DFT results

* TiNbMn2 [No. 123]: SevenNet-0 (machine-learned potential) Hill-averaged shear modulus G_H 43.99 GPa, modulus of elasticity (Hill average) 123.7 GPa, c11 367.7 GPa, c12 144.7 GPa, c13 150.1 GPa, c33 334.6 GPa
* Au2GaSb2 [No. 36]: SevenNet-l3i5 (machine-learned potential) Hill-averaged shear modulus G_H 7.80 GPa, modulus of elasticity (Hill average) 22.42 GPa, Poisson's ratio ν_H in the Hill approximation 0.437, v_L (polycrystal) 2.738 km/s, shear sound speed (polycrystalline) 0.918 km/s, Debye temperature from elastic constants 105.8 K
* Ba2PdS [No. 74]: PET-OMat-S (machine-learned potential) Hill-averaged shear modulus G_H 17.54 GPa, modulus of elasticity (Hill average) 44.68 GPa, highest phonon frequency at q = 0 for the cell used in the calculation 182.9 cm⁻¹, energy per atom referenced to the R-3m atomic arrangement -1.496 meV per atom, Poisson's ratio ν_H in the Hill approximation 0.274, v_L (polycrystal) 3.368 km/s
* V3RuNi3Si5 [No. 160]: MACE-MPA-0 (machine-learned potential) Hill-averaged shear modulus G_H 30.29 GPa, modulus of elasticity (Hill average) 84.14 GPa, c11 155.8 GPa, c12 94.78 GPa, c13 116.6 GPa, c33 182.3 GPa
* HfTiLiCuSn4 [No. 25]: PET-OMat-S (machine-learned potential) Hill-averaged shear modulus G_H 41.27 GPa, modulus of elasticity (Hill average) 105.8 GPa, Poisson's ratio ν_H in the Hill approximation 0.281, v_L (polycrystal) 4.092 km/s, shear sound speed (polycrystalline) 2.258 km/s, Debye temperature from elastic constants 276.9 K
* RbTlZn2As2 [P-3m1]: PBEsol Hill-averaged shear modulus G_H 22.81 GPa, modulus of elasticity (Hill average) 56.96 GPa, c11 97.76 GPa, c12 36.21 GPa, c13 16.54 GPa
* MgSiCo2 [No. 225]: PET-OMat-S (machine-learned potential) Hill-averaged shear modulus G_H 82.30 GPa, modulus of elasticity (Hill average) 211.4 GPa, c11 247.2 GPa, c12 121.2 GPa, c44 98.37 GPa, Poisson's ratio ν_H in the Hill approximation 0.284
* Co2B [No. 194]: MACE-MPA-0 (machine-learned potential) Hill-averaged shear modulus G_H 104.0 GPa, modulus of elasticity (Hill average) 268.8 GPa, c11 345.3 GPa, c12 143.8 GPa, c13 153.5 GPa, c33 345.2 GPa
* Pd5ZnBi [No. 123]: PET-MAD-S 1.6 (machine-learned potential) Hill-averaged shear modulus G_H 40.48 GPa, modulus of elasticity (Hill average) 109.8 GPa, c11 162.7 GPa, c12 93.53 GPa, c13 116.8 GPa, c33 166.0 GPa
* Rb3TeO3F3 [No. 146]: r²SCAN Hill-averaged shear modulus G_H 14.28 GPa, modulus of elasticity (Hill average) 37.80 GPa, c11 58.27 GPa, c12 31.96 GPa, c13 26.26 GPa
* SrRh4P3 [No. 123]: MACE-MPA-0 (machine-learned potential) Hill-averaged shear modulus G_H 38.41 GPa, modulus of elasticity (Hill average) 100.8 GPa, c11 205.4 GPa, c12 93.63 GPa, c13 49.87 GPa, c33 92.09 GPa
* Ta3Cu2 [I4/mmm]: MACE-MPA-0 (machine-learned potential) Hill-averaged shear modulus G_H 56.63 GPa, modulus of elasticity (Hill average) 155.3 GPa, c11 242.3 GPa, c12 188.6 GPa, c13 156.1 GPa, c33 335.2 GPa
* MgMn2SSe2 [No. 44]: HSE06 (remark: not the ground state) Hill-averaged shear modulus G_H 16.84 GPa, modulus of elasticity (Hill average) 45.78 GPa, largest on-site spin moment 4.598 μ_B, Poisson's ratio ν_H in the Hill approximation 0.360, v_L (polycrystal) 4.633 km/s, shear sound speed (polycrystalline) 2.169 km/s
* NiHf [No. 221], in the NiTi lattice: MACE-MPA-0 (machine-learned potential) Hill-averaged shear modulus G_H 51.73 GPa, modulus of elasticity (Hill average) 145.7 GPa, c11 298.0 GPa, c12 245.8 GPa, c44 81.56 GPa, Poisson's ratio ν_H in the Hill approximation 0.408
* Pd2Cd [No. 194]: PET-OMat-S (machine-learned potential) Hill-averaged shear modulus G_H 31.96 GPa, modulus of elasticity (Hill average) 88.27 GPa, c11 188.1 GPa, c12 124.4 GPa, c13 57.57 GPa, c33 256.4 GPa
* ordered Mg0.375Zn0.625S0.75Se0.25 [No. 156]: PET-MAD-S 1.6 (machine-learned potential) Hill-averaged shear modulus G_H 26.47 GPa, modulus of elasticity (Hill average) 69.79 GPa, c11 102.8 GPa, c12 48.73 GPa, c13 38.12 GPa, c33 120.5 GPa